Computed values

trigonal Ra3MnTa2O9 (radium manganese tantalum oxide) (P-3m1, no. 164) by r2SCAN+U => mean spins with what they induce (Mn) 5 μB
α-MoCl3 (C2/m, no. 12) by r2SCAN+U+rVV10 => mean spins with what they induce (Mo) 3 μB
monoclinic SnNbI6 (tin niobium iodide) (C2/m, no. 12) by r2SCAN+rVV10 => mean spins with what they induce (Nb) 1 μB
perovskite Mn2CrSbO6 by r2SCAN+U => mean spins with what they induce (Mn) 5 μB, mean spins with what they induce (Cr) 3 μB
orthorhombic FrFe2S3 (francium iron sulfide) (Cmcm, no. 63) by DFT-r2SCAN => mean spins with what they induce (Fe) 3.72 μB
K2Cu(SeO4)2 (P-1) by r2SCAN+U => mean spins with what they induce (Cu) 1 μB
cubic GdHO (F-43m, no. 216) by DFT-r2SCAN => mean spins with what they induce (Gd) 7 μB
MgMnWO6 (P42nm) by r2SCAN+U => mean spins with what they induce (Mn) 3 μB
rhombohedral In2AlCrO6 (indium aluminum chromium oxide) (R3, no. 146) by r2SCAN+U => mean spins with what they induce (Cr) 3 μB
Tl2CrCl6 (Fm-3m) by DFT-r2SCAN => mean spins with what they induce (Cr) 2 μB
monoclinic C5H11MnNO6 (Cc, no. 9) by r2SCAN+U+rVV10 => mean spins with what they induce (Mn) 5 μB
rhombohedral Ca3FeRhO6 (calcium iron rhodium oxide) (R-3c, no. 167) by r2SCAN+U => mean spins with what they induce (Fe) 5 μB